{"formula": "niobium tungsten selenide Nb3WSe8", "sg": "Cm", "case": "sheet, 2-layer", "xc": "vdW-DF2", "work function [eV]": 5.84}
{"formula": "Mg6AgAl", "sg": "I4/mmm", "case": "(100) surface, 4.5 Å film", "xc": "SG4", "remark": "doubtful", "D(E) averaged from about 0.2 eV below to about 0.2 eV above E_F [states/eV per atom]": 0.548}